Relaxed structures from a DFT study of Sn at the coincidence interface of Mo(110) with Ta-terminated WC-type TaN(0001)

They can include metastable forms and reference structures, such as a clean host or a free molecule. Learned potentials proposed many of the starting structures, and made any amorphous part.

A periodic cell (Mo89N42SnTa56), relaxed in r2SCAN with the first 43 atoms held:
188
Lattice="0 7.7175 0 -13.6428 0 0 -0.8689 -1.413 24.5561" pbc="T T T"
Mo -1.758 2.197 0.004
N -2.921 0.584 20.647
N -0.978 2.755 20.648
N -3.889 3.339 20.65
N -1.952 5.534 20.647
N -7.773 -1.166 20.66
N -10.701 -0.664 20.681
N -13.643 -0.034 20.654
N -5.828 1.098 20.654
N -8.746 1.564 20.668
N -11.68 2.104 20.679
N -6.8 3.826 20.656
N -9.723 4.302 20.677
N -12.662 4.89 20.669
N -4.857 6.083 20.653
Ta -3.247 -0.994 22.13
Ta -6.16 -0.54 22.134
Ta -9.056 -0.163 22.14
Ta -11.999 0.39 22.127
Ta -1.297 1.133 22.113
Ta -4.219 1.757 22.135
Ta -7.124 2.152 22.134
Ta -10.029 2.562 22.143
Ta -12.984 3.204 22.12
Ta -2.275 3.939 22.121
Ta -5.192 4.478 22.135
Ta -8.088 4.849 22.136
Ta -11.01 5.319 22.138
Ta -13.963 6.031 22.116
Mo -5.319 0.777 24.472
Mo -13.533 0.854 24.507
Mo -8.064 0.914 24.455
Mo -10.793 0.975 24.521
Mo -3.522 3.332 24.538
Mo -14.448 3.413 24.513
Mo -6.231 3.389 24.458
Mo -11.696 3.512 24.545
Mo -8.98 3.528 24.464
Mo -4.416 5.9 24.501
Mo -12.614 6.034 24.532
Mo -7.147 6.01 24.453
Mo -1.721 5.962 24.546
Mo -9.89 6.125 24.488
Mo -8.101 1.001 2.142
Mo -5.384 0.972 2.137
Mo -6.292 3.556 2.128
Mo -7.194 6.138 2.135
Mo -4.481 6.108 2.148
Mo -13.562 0.973 2.214
Mo -10.833 1.002 2.177
Mo -2.658 0.952 2.173
Mo -3.572 3.529 2.165
Mo -0.828 3.535 2.197
Mo -11.748 3.568 2.198
Mo -9.007 3.576 2.155
Mo -12.656 6.13 2.212
Mo -9.92 6.149 2.169
Mo -1.742 6.1 2.187
Mo -4.486 2.247 4.374
Mo -12.645 2.259 4.399
Mo -9.918 2.266 4.397
Mo -7.201 2.261 4.379
Mo -1.751 2.252 4.403
Mo -13.564 4.829 4.405
Mo -10.822 4.835 4.399
Mo -8.106 4.838 4.383
Mo -5.39 4.827 4.381
Mo -2.663 4.819 4.392
Mo -11.735 7.404 4.405
Mo -9.011 7.413 4.389
Mo -6.3 7.405 4.376
Mo -3.574 7.391 4.386
Mo -0.838 7.4 4.404
Mo -13.56 0.958 6.615
Mo -10.824 0.966 6.632
Mo -8.108 0.967 6.637
Mo -5.382 0.95 6.637
Mo -2.667 0.96 6.61
Mo -11.742 3.541 6.636
Mo -9.012 3.538 6.637
Mo -6.298 3.529 6.633
Mo -3.577 3.523 6.608
Mo -0.829 3.527 6.61
Mo -12.642 6.101 6.62
Mo -9.918 6.113 6.636
Mo -7.204 6.106 6.633
Mo -4.489 6.102 6.614
Mo -1.75 6.1 6.604
Mo -3.558 -0.374 8.843
Mo -11.728 -0.305 8.844
Mo -0.813 -0.32 8.781
Mo -12.645 2.248 8.822
Mo -4.486 2.215 8.85
Mo -1.731 2.216 8.811
Mo -2.687 4.749 8.779
Mo -13.575 4.827 8.834
Mo -5.403 4.783 8.847
Mo -9.005 -0.323 8.884
Mo -6.301 -0.336 8.865
Mo -7.199 2.233 8.888
Mo -9.908 2.262 8.874
Mo -10.814 4.824 8.853
Mo -8.103 4.824 8.889
Mo -2.694 0.921 11.021
Mo -3.557 3.421 11.037
Mo -11.72 3.574 11.039
Mo -4.534 6.002 11.044
Mo -12.573 6.101 11.043
Mo -13.573 0.913 11.091
Mo -5.362 0.866 11.096
Mo -8.095 0.977 11.128
Mo -10.819 1.054 11.072
Mo -0.801 3.365 11.064
Mo -6.27 3.455 11.117
Mo -9.005 3.596 11.125
Sn -1.75 5.998 11.093
Mo -7.18 6.078 11.127
Mo -9.918 6.197 11.103
Ta -10.035 2.589 13.449
Ta -6.177 -0.509 13.463
Ta -9.066 -0.129 13.454
Ta -11.998 0.398 13.468
Ta -1.306 1.153 13.491
Ta -4.233 1.778 13.463
Ta -7.133 2.188 13.459
Ta -12.988 3.219 13.466
Ta -2.284 3.939 13.484
Ta -5.201 4.495 13.456
Ta -8.095 4.883 13.459
Ta -11.006 5.332 13.454
Ta -13.946 6.054 13.496
Ta -3.273 6.731 13.466
N -10.703 -0.647 14.916
N -13.641 -0.02 14.943
N -2.929 0.6 14.94
N -5.834 1.115 14.941
N -8.751 1.585 14.929
N -11.685 2.119 14.912
N -0.982 2.768 14.948
N -3.896 3.354 14.946
N -6.804 3.844 14.939
N -9.726 4.32 14.922
N -12.665 4.907 14.919
N -4.864 6.101 14.939
N -7.777 6.571 14.935
N -1.961 5.542 14.955
Ta -10.062 2.691 16.349
Ta -6.166 -0.56 16.356
Ta -9.087 -0.058 16.351
Ta -12.009 0.496 16.353
Ta -1.295 1.096 16.361
Ta -4.22 1.666 16.356
Ta -7.139 2.179 16.354
Ta -12.986 3.267 16.353
Ta -2.271 3.867 16.361
Ta -5.193 4.416 16.356
Ta -8.112 4.918 16.354
Ta -11.036 5.448 16.35
Ta -13.964 6.042 16.358
Ta -3.245 6.629 16.356
N -10.709 -0.614 17.797
N -13.634 -0.029 17.798
N -2.918 0.557 17.797
N -5.838 1.09 17.798
N -8.76 1.599 17.798
N -11.684 2.149 17.797
N -0.966 2.744 17.797
N -3.891 3.314 17.798
N -6.811 3.832 17.798
N -9.735 4.347 17.798
N -12.66 4.918 17.797
N -1.943 5.513 17.799
N -4.863 6.064 17.797
N -7.786 6.573 17.798
Ta -3.243 -1.096 19.238
Ta -6.163 -0.569 19.24
Ta -9.085 -0.067 19.244
Ta -12.009 0.488 19.242
Ta -1.293 1.091 19.236
Ta -4.217 1.659 19.239
Ta -7.137 2.17 19.241
Ta -10.06 2.682 19.245
Ta -12.984 3.26 19.24
Ta -2.268 3.859 19.238
Ta -5.19 4.407 19.24
Ta -8.111 4.908 19.242
Ta -11.035 5.439 19.244
Ta -13.96 6.035 19.239

A periodic cell (Mo89N42SnTa56), relaxed in r2SCAN with the first 43 atoms held:
188
Lattice="0 7.7175 0 -13.6428 0 0 -0.8689 -1.413 24.5561" pbc="T T T"
Mo -1.758 2.197 0.004
N -2.921 0.584 20.647
N -0.978 2.755 20.648
N -3.889 3.339 20.65
N -1.952 5.534 20.647
N -7.773 -1.166 20.66
N -10.701 -0.664 20.681
N -13.643 -0.034 20.654
N -5.828 1.098 20.654
N -8.746 1.564 20.668
N -11.68 2.104 20.679
N -6.8 3.826 20.656
N -9.723 4.302 20.677
N -12.662 4.89 20.669
N -4.857 6.083 20.653
Ta -3.247 -0.994 22.13
Ta -6.16 -0.54 22.134
Ta -9.056 -0.163 22.14
Ta -11.999 0.39 22.127
Ta -1.297 1.133 22.113
Ta -4.219 1.757 22.135
Ta -7.124 2.152 22.134
Ta -10.029 2.562 22.143
Ta -12.984 3.204 22.12
Ta -2.275 3.939 22.121
Ta -5.192 4.478 22.135
Ta -8.088 4.849 22.136
Ta -11.01 5.319 22.138
Ta -13.963 6.031 22.116
Mo -5.319 0.777 24.472
Mo -13.533 0.854 24.507
Mo -8.064 0.914 24.455
Mo -10.793 0.975 24.521
Mo -3.522 3.332 24.538
Mo -14.448 3.413 24.513
Mo -6.231 3.389 24.458
Mo -11.696 3.512 24.545
Mo -8.98 3.528 24.464
Mo -4.416 5.9 24.501
Mo -12.614 6.034 24.532
Mo -7.147 6.01 24.453
Mo -1.721 5.962 24.546
Mo -9.89 6.125 24.488
Mo -8.101 1.005 2.145
Mo -5.388 0.976 2.135
Mo -6.291 3.56 2.132
Mo -7.199 6.144 2.131
Mo -4.481 6.113 2.15
Mo -13.562 0.979 2.212
Mo -10.837 1.007 2.182
Mo -2.66 0.959 2.178
Mo -3.572 3.533 2.161
Mo -0.829 3.539 2.201
Mo -11.747 3.573 2.195
Mo -9.009 3.581 2.155
Mo -12.659 6.135 2.214
Mo -1.744 6.106 2.184
Mo -9.92 6.155 2.167
Mo -12.653 2.268 4.408
Mo -9.92 2.276 4.396
Mo -7.208 2.273 4.378
Mo -4.486 2.259 4.381
Mo -1.753 2.262 4.4
Mo -13.564 4.841 4.4
Mo -10.828 4.845 4.402
Mo -8.109 4.846 4.384
Mo -5.397 4.834 4.371
Mo -2.664 4.83 4.397
Mo -11.736 7.415 4.402
Mo -9.015 7.422 4.391
Mo -6.299 7.413 4.381
Mo -3.576 7.4 4.385
Mo -0.84 7.41 4.405
Mo -13.56 0.97 6.618
Mo -10.831 0.982 6.634
Mo -8.114 0.98 6.635
Mo -5.402 0.972 6.619
Mo -2.666 0.969 6.604
Mo -6.291 3.54 6.643
Mo -3.581 3.546 6.609
Mo -0.838 3.547 6.615
Mo -11.737 3.551 6.628
Mo -9.019 3.557 6.638
Mo -12.658 6.127 6.634
Mo -9.924 6.128 6.638
Mo -7.208 6.119 6.635
Mo -4.491 6.11 6.612
Mo -1.748 6.115 6.609
Mo -3.604 -0.383 8.783
Mo -11.736 -0.296 8.847
Mo -0.849 -0.306 8.836
Mo -12.65 2.283 8.831
Mo -1.728 2.268 8.783
Mo -13.561 4.836 8.807
Mo -2.647 4.804 8.823
Mo -9.015 -0.296 8.885
Mo -6.313 -0.337 8.86
Mo -4.474 2.218 8.854
Mo -9.916 2.274 8.876
Mo -7.214 2.264 8.873
Mo -8.11 4.834 8.89
Mo -5.404 4.809 8.858
Mo -10.825 4.857 8.867
Mo -3.609 3.498 11.025
Mo -11.73 3.634 11.046
Mo -1.723 5.964 11.047
Mo -12.64 6.134 11.041
Mo -13.494 0.949 11.073
Mo -5.449 0.89 11.072
Sn -2.674 0.868 11.09
Mo -8.1 0.996 11.128
Mo -10.831 1.083 11.081
Mo -6.276 3.492 11.111
Mo -0.85 3.503 11.089
Mo -9.016 3.609 11.125
Mo -4.455 6.014 11.062
Mo -7.19 6.086 11.124
Mo -9.925 6.22 11.111
Ta -11.006 5.325 13.45
Ta -6.165 -0.51 13.456
Ta -9.055 -0.128 13.456
Ta -11.984 0.377 13.464
Ta -1.271 1.12 13.502
Ta -4.23 1.761 13.459
Ta -7.137 2.19 13.463
Ta -10.032 2.587 13.451
Ta -12.975 3.179 13.475
Ta -2.277 3.935 13.481
Ta -5.202 4.506 13.461
Ta -8.092 4.887 13.457
Ta -13.962 6.011 13.468
Ta -3.254 6.706 13.482
N -10.697 -0.658 14.917
N -13.64 -0.037 14.929
N -5.829 1.116 14.937
N -8.745 1.581 14.93
N -11.675 2.105 14.916
N -0.972 2.751 14.945
N -3.893 3.346 14.937
N -6.801 3.842 14.94
N -9.722 4.317 14.922
N -12.658 4.884 14.917
N -1.952 5.532 14.948
N -4.861 6.093 14.943
N -7.771 6.569 14.935
N -2.928 0.585 14.956
Ta -11.033 5.439 16.348
Ta -6.162 -0.563 16.355
Ta -9.083 -0.062 16.353
Ta -12.006 0.485 16.352
Ta -1.293 1.087 16.361
Ta -4.216 1.661 16.355
Ta -7.136 2.176 16.355
Ta -10.058 2.685 16.35
Ta -12.981 3.256 16.354
Ta -2.267 3.856 16.36
Ta -5.19 4.409 16.355
Ta -8.109 4.914 16.353
Ta -13.958 6.03 16.354
Ta -3.242 6.622 16.361
N -10.707 -0.62 17.797
N -13.633 -0.036 17.796
N -2.916 0.553 17.799
N -5.834 1.088 17.798
N -8.758 1.595 17.799
N -11.681 2.143 17.796
N -0.964 2.737 17.797
N -3.889 3.309 17.797
N -6.809 3.829 17.798
N -9.733 4.343 17.797
N -12.657 4.911 17.795
N -1.939 5.506 17.796
N -4.862 6.06 17.798
N -7.783 6.57 17.798
Ta -3.242 -1.099 19.239
Ta -6.162 -0.571 19.24
Ta -9.084 -0.069 19.244
Ta -12.008 0.484 19.242
Ta -1.291 1.087 19.237
Ta -4.216 1.657 19.239
Ta -7.135 2.168 19.241
Ta -10.059 2.68 19.245
Ta -12.982 3.257 19.24
Ta -2.267 3.857 19.237
Ta -5.189 4.405 19.24
Ta -8.11 4.906 19.242
Ta -11.034 5.436 19.244
Ta -13.959 6.032 19.237

A periodic cell (Mo89N42SnTa56), relaxed in r2SCAN with the first 43 atoms held:
188
Lattice="0 7.7175 0 -13.6428 0 0 -0.8689 -1.413 24.5561" pbc="T T T"
Mo -1.758 2.197 0.004
N -2.921 0.584 20.647
N -0.978 2.755 20.648
N -3.889 3.339 20.65
N -1.952 5.534 20.647
N -7.773 -1.166 20.66
N -10.701 -0.664 20.681
N -13.643 -0.034 20.654
N -5.828 1.098 20.654
N -8.746 1.564 20.668
N -11.68 2.104 20.679
N -6.8 3.826 20.656
N -9.723 4.302 20.677
N -12.662 4.89 20.669
N -4.857 6.083 20.653
Ta -3.247 -0.994 22.13
Ta -6.16 -0.54 22.134
Ta -9.056 -0.163 22.14
Ta -11.999 0.39 22.127
Ta -1.297 1.133 22.113
Ta -4.219 1.757 22.135
Ta -7.124 2.152 22.134
Ta -10.029 2.562 22.143
Ta -12.984 3.204 22.12
Ta -2.275 3.939 22.121
Ta -5.192 4.478 22.135
Ta -8.088 4.849 22.136
Ta -11.01 5.319 22.138
Ta -13.963 6.031 22.116
Mo -5.319 0.777 24.472
Mo -13.533 0.854 24.507
Mo -8.064 0.914 24.455
Mo -10.793 0.975 24.521
Mo -3.522 3.332 24.538
Mo -14.448 3.413 24.513
Mo -6.231 3.389 24.458
Mo -11.696 3.512 24.545
Mo -8.98 3.528 24.464
Mo -4.416 5.9 24.501
Mo -12.614 6.034 24.532
Mo -7.147 6.01 24.453
Mo -1.721 5.962 24.546
Mo -9.89 6.125 24.488
Mo -8.097 1.007 2.143
Mo -5.383 0.979 2.134
Mo -6.29 3.562 2.132
Mo -7.19 6.148 2.129
Mo -4.479 6.116 2.148
Mo -13.56 0.98 2.214
Mo -10.834 1.01 2.18
Mo -2.659 0.961 2.175
Mo -3.571 3.537 2.164
Mo -0.83 3.541 2.197
Mo -11.748 3.577 2.196
Mo -9.006 3.584 2.156
Mo -12.66 6.135 2.206
Mo -1.741 6.106 2.186
Mo -9.917 6.157 2.171
Mo -12.654 2.275 4.397
Mo -9.914 2.28 4.382
Mo -7.193 2.273 4.374
Mo -4.48 2.261 4.38
Mo -1.749 2.267 4.399
Mo -13.558 4.842 4.411
Mo -5.386 4.839 4.38
Mo -2.663 4.835 4.39
Mo -10.827 4.854 4.394
Mo -8.1 4.854 4.383
Mo -11.738 7.416 4.4
Mo -9.004 7.422 4.385
Mo -6.302 7.42 4.386
Mo -3.569 7.403 4.384
Mo -0.84 7.415 4.403
Mo -13.565 0.971 6.613
Mo -10.846 0.958 6.578
Mo -8.105 0.986 6.648
Mo -5.378 0.964 6.623
Mo -2.662 0.98 6.617
Mo -3.57 3.542 6.62
Mo -11.732 3.556 6.635
Mo -8.984 3.59 6.575
Mo -6.283 3.557 6.629
Mo -0.841 3.559 6.611
Mo -12.656 6.126 6.617
Mo -9.917 6.135 6.625
Mo -7.186 6.126 6.633
Mo -4.477 6.12 6.625
Mo -1.75 6.118 6.619
Mo -3.556 -0.331 8.843
Mo -0.836 -0.321 8.814
Mo -1.737 2.249 8.82
Mo -12.724 2.288 8.839
Mo -2.651 4.807 8.834
Mo -13.572 4.859 8.826
Mo -8.97 -0.356 8.892
Mo -11.734 -0.277 8.857
Mo -6.285 -0.346 8.889
Mo -4.475 2.232 8.854
Sn -9.905 2.287 8.878
Mo -7.111 2.25 8.891
Mo -8.11 4.823 8.896
Mo -5.377 4.823 8.865
Mo -10.856 4.925 8.858
Mo -2.664 0.915 11.03
Mo -3.568 3.452 11.033
Mo -11.715 3.616 11.029
Mo -5.348 0.864 11.114
Mo -13.569 0.963 11.081
Mo -10.871 1.045 11.143
Mo -8.103 1.003 11.131
Mo -6.255 3.477 11.129
Mo -0.84 3.53 11.097
Mo -4.458 6.011 11.069
Mo -7.168 6.087 11.142
Mo -1.752 6.082 11.065
Mo -12.657 6.153 11.066
Mo -9.93 6.219 11.126
Mo -9.009 3.645 11.182
Ta -6.171 -0.498 13.458
Ta -9.06 -0.134 13.461
Ta -11.998 0.376 13.481
Ta -1.302 1.111 13.482
Ta -4.224 1.777 13.461
Ta -7.131 2.189 13.466
Ta -10.031 2.585 13.459
Ta -12.977 3.182 13.461
Ta -2.279 3.922 13.479
Ta -5.196 4.507 13.46
Ta -8.089 4.885 13.467
Ta -11.014 5.316 13.452
Ta -13.976 6.011 13.482
Ta -3.255 6.722 13.468
N -10.697 -0.658 14.918
N -13.65 -0.045 14.94
N -2.928 0.587 14.947
N -5.831 1.115 14.943
N -8.747 1.58 14.933
N -11.681 2.102 14.916
N -0.977 2.749 14.943
N -3.894 3.347 14.948
N -6.802 3.842 14.944
N -9.723 4.315 14.925
N -12.663 4.883 14.918
N -1.958 5.531 14.949
N -4.863 6.095 14.944
N -7.776 6.573 14.942
Ta -6.164 -0.563 16.357
Ta -9.086 -0.062 16.355
Ta -12.011 0.483 16.356
Ta -1.294 1.086 16.358
Ta -4.218 1.661 16.357
Ta -7.137 2.177 16.357
Ta -10.062 2.684 16.353
Ta -12.985 3.254 16.351
Ta -2.269 3.856 16.359
Ta -5.191 4.411 16.357
Ta -8.111 4.915 16.357
Ta -11.035 5.438 16.35
Ta -13.961 6.027 16.357
Ta -3.245 6.621 16.358
N -10.709 -0.621 17.799
N -13.634 -0.037 17.798
N -2.917 0.552 17.798
N -5.836 1.087 17.799
N -8.759 1.595 17.8
N -11.684 2.142 17.798
N -0.965 2.736 17.797
N -3.89 3.309 17.799
N -6.81 3.829 17.8
N -9.735 4.343 17.799
N -12.659 4.909 17.797
N -1.941 5.505 17.798
N -4.863 6.06 17.799
N -7.784 6.57 17.8
Ta -3.242 -1.099 19.238
Ta -6.162 -0.571 19.241
Ta -9.085 -0.069 19.245
Ta -12.009 0.484 19.243
Ta -1.293 1.087 19.236
Ta -4.216 1.656 19.24
Ta -7.136 2.168 19.242
Ta -10.06 2.679 19.246
Ta -12.984 3.256 19.24
Ta -2.268 3.856 19.237
Ta -5.189 4.405 19.24
Ta -8.11 4.906 19.243
Ta -11.035 5.436 19.245
Ta -13.96 6.031 19.238

A slab (Mo90N42SnTa56), relaxed in r2SCAN with the first 43 atoms held:
189
Lattice="0 7.7175 0 -13.6428 0 0 0 0 35.09" pbc="T T F"
N -2.921 0.584 13.675
N -5.828 1.098 13.682
N -8.746 1.564 13.696
N -11.68 2.104 13.707
N -0.978 2.755 13.675
N -3.889 3.339 13.678
N -6.8 3.826 13.684
N -9.723 4.302 13.704
N -12.662 4.89 13.697
N -1.952 5.534 13.675
N -4.857 6.083 13.681
N -7.773 6.551 13.688
N -10.701 7.053 13.709
N 0 7.683 13.682
Ta -1.297 1.133 15.141
Ta -12.984 3.204 15.148
Ta -2.275 3.939 15.149
Ta -0.32 6.031 15.143
Ta -11.999 0.39 15.154
Ta -4.219 1.757 15.163
Ta -7.124 2.152 15.162
Ta -10.029 2.562 15.171
Ta -5.192 4.478 15.163
Ta -8.088 4.849 15.164
Ta -11.01 5.319 15.166
Ta -3.247 6.723 15.158
Ta -6.16 7.177 15.162
Ta -9.056 7.554 15.168
Mo -5.319 0.777 17.499
Mo -13.533 0.854 17.535
Mo -8.064 0.914 17.482
Mo -10.793 0.975 17.549
Mo -6.231 3.389 17.485
Mo -0.805 3.413 17.541
Mo -8.98 3.528 17.492
Mo -4.416 5.9 17.528
Mo -7.147 6.01 17.481
Mo -9.89 6.125 17.516
Mo -2.626 0.784 17.587
Mo -3.522 3.332 17.566
Mo -11.696 3.512 17.573
Mo -12.614 6.034 17.56
Mo -1.721 5.962 17.573
Sn -12.331 6.524 4.144
Ta -12.008 0.527 6.503
Ta -1.289 1.074 6.504
Ta -4.207 1.626 6.498
Ta -7.129 2.168 6.503
Ta -10.051 2.724 6.507
Ta -12.97 3.274 6.505
Ta -2.272 3.829 6.5
Ta -5.185 4.38 6.5
Ta -8.1 4.913 6.505
Ta -11.014 5.455 6.51
Ta -0.338 6.021 6.506
Ta -3.244 6.58 6.5
Ta -6.161 7.138 6.5
Ta -9.074 7.679 6.507
N -2.913 0.526 7.965
N -5.836 1.071 7.97
N -8.755 1.61 7.972
N -11.68 2.176 7.97
N -0.963 2.722 7.964
N -3.887 3.279 7.968
N -6.807 3.825 7.972
N -9.719 4.358 7.977
N -12.657 4.919 7.966
N -1.951 5.48 7.968
N -4.861 6.034 7.968
N -7.781 6.578 7.971
N -10.7 7.126 7.968
N -13.634 7.686 7.966
Ta -12.006 0.506 9.382
Ta -1.29 1.07 9.379
Ta -4.214 1.625 9.378
Ta -7.135 2.165 9.382
Ta -10.057 2.707 9.387
Ta -12.982 3.266 9.383
Ta -2.265 3.828 9.378
Ta -5.188 4.379 9.379
Ta -8.108 4.918 9.384
Ta -11.03 5.465 9.384
Ta -0.315 6.027 9.378
Ta -3.24 6.588 9.377
Ta -6.162 7.132 9.38
Ta -9.083 7.67 9.385
N -2.914 0.534 10.819
N -5.835 1.074 10.823
N -8.757 1.601 10.831
N -11.682 2.153 10.829
N -0.964 2.728 10.82
N -3.888 3.29 10.819
N -6.808 3.822 10.826
N -9.732 4.354 10.832
N -12.657 4.917 10.825
N -1.939 5.492 10.819
N -4.861 6.042 10.821
N -7.782 6.57 10.828
N -10.708 7.11 10.831
N -13.632 7.681 10.822
Ta -12.009 0.488 12.272
Ta -1.292 1.083 12.262
Ta -4.215 1.648 12.266
Ta -7.134 2.166 12.27
Ta -10.059 2.683 12.278
Ta -12.984 3.258 12.269
Ta -2.267 3.85 12.263
Ta -5.187 4.398 12.267
Ta -8.108 4.907 12.273
Ta -11.034 5.44 12.276
Ta -0.317 6.03 12.265
Ta -3.241 6.611 12.264
Ta -6.16 7.142 12.268
Ta -9.083 7.651 12.275
Mo -4.437 2.125 19.747
Mo -9.879 2.172 19.735
Mo -7.158 2.152 19.708
Mo -10.792 4.746 19.747
Mo -8.065 4.735 19.712
Mo -5.345 4.704 19.73
Mo -8.972 7.314 19.721
Mo -6.251 7.285 19.715
Mo -1.697 2.128 19.784
Mo -12.622 2.164 19.781
Mo -13.529 4.724 19.797
Mo -2.609 4.695 19.769
Mo -11.709 7.316 19.761
Mo -3.524 7.266 19.759
Mo -0.79 7.284 19.798
Mo -13.524 0.86 21.991
Mo -10.792 0.869 21.975
Mo -8.071 0.865 21.955
Mo -5.349 0.852 21.962
Mo -2.622 0.855 21.989
Mo -11.7 3.437 21.983
Mo -8.978 3.441 21.959
Mo -6.258 3.429 21.956
Mo -3.531 3.423 21.981
Mo -0.797 3.432 21.993
Mo -12.61 6.006 21.989
Mo -9.885 6.015 21.967
Mo -7.165 6.006 21.954
Mo -4.44 5.994 21.97
Mo -1.711 6.004 21.993
Mo -12.617 2.145 24.213
Mo -9.887 2.145 24.203
Mo -7.162 2.146 24.198
Mo -4.438 2.147 24.204
Mo -1.706 2.145 24.215
Mo -13.527 4.717 24.214
Mo -10.796 4.717 24.209
Mo -8.069 4.719 24.198
Mo -5.347 4.719 24.2
Mo -2.617 4.717 24.213
Mo -11.707 7.29 24.212
Mo -8.978 7.291 24.199
Mo -6.255 7.292 24.199
Mo -3.528 7.291 24.209
Mo -0.795 7.29 24.215
Mo -10.796 0.857 26.447
Mo -8.071 0.858 26.441
Mo -5.348 0.856 26.442
Mo -2.62 0.857 26.449
Mo -11.706 3.429 26.45
Mo -8.979 3.43 26.442
Mo -6.256 3.429 26.441
Mo -3.53 3.429 26.447
Mo -9.887 6.002 26.445
Mo -7.164 6.002 26.44
Mo -4.439 6.002 26.445
Mo -13.529 0.857 26.453
Mo -0.797 3.429 26.452
Mo -12.617 6.002 26.452
Mo -1.709 6.002 26.451
Mo -12.619 2.14 28.574
Mo -9.888 2.138 28.572
Mo -7.163 2.142 28.569
Mo -4.437 2.147 28.573
Mo -1.708 2.146 28.574
Mo -13.53 4.714 28.574
Mo -10.798 4.711 28.573
Mo -8.071 4.713 28.57
Mo -5.346 4.719 28.571
Mo -2.617 4.72 28.574
Mo -11.708 7.283 28.573
Mo -8.98 7.284 28.571
Mo -6.255 7.29 28.57
Mo -3.527 7.292 28.573
Mo -0.798 7.289 28.574
